Calculated properties

Within r2SCAN+rVV10, BiInSe2 (space group #160) is found to have a hole eff. mass (ab plane) of 0.34 m_0 and a hole mass parallel to the c-axis of 0.18 m_0.
Within r²SCAN, AgCrS2 (space group #160) is found to have a hole eff. mass (ab plane) of 2.6 m_0 and a hole mass parallel to the c-axis of 1.5 m_0.
La12SnGe4S28 (space group P1) was studied in r²SCAN, where its effective hole mass along a direction 8° from the a axis equals 3.4 m_0, its effective hole mass along a direction tilted 22° from the normal to the a–b plane equals 7.4 m_0 and its hole effective mass at 14° from the normal to the ac plane equals 12 m_0.
Within r2SCAN+rVV10, C16H8N6 (space group #14) is found to have an effective mass of holes in a direction inclined at 25° to [101] of 34 m_0.
Within r2SCAN+rVV10, NaAg2YBr6 (space group #146) is found to have a hole eff. mass (ab plane) of 1.9 m_0 and a hole mass parallel to the c-axis of 1.1 m_0.
Within r²SCAN, RbIrPbH6 (space group #156) is found to have a hole eff. mass (ab plane) of 4.6 m_0 and a hole mass parallel to the c-axis of 1.7 m_0.
NaDySeS (space group #160) was studied in r²SCAN, where its hole eff. mass (ab plane) equals 0.60 m_0 and its hole mass parallel to the c-axis equals 4.3 m_0.
Within r2SCAN+rVV10, K3GaS3 (space group #12) is found to have a hole effective mass along b of 2.4 m_0, a hole effective mass mh* at 7° from the (100) normal of 4.0 m_0 and a hole effective mass mh* at 7° from [001] of 10 m_0.